First-principles data

NbP (space group P6_3/mmc, hexagonal) (initially wurtzite) was studied in AM05, where its energy relative to the I41md structure equals 535.1 meV/atom.
Mg3Y2Bi4 (space group P-43m, cubic) was studied in GGA-PBEsol, where its mean electron effective mass equals 0.14 m_e.
Pb3SSe2 (space group Immm, orthorhombic) (biaxially strained by +2.4% in the (001) plane) was studied in GGA-PBE, where its volume equals 30.0 Å³/atom.
B7N6P (space group I-4m2, tetragonal) was studied in GFN1-xTB (tight binding), where its volume equals 6.7 Å³/atom.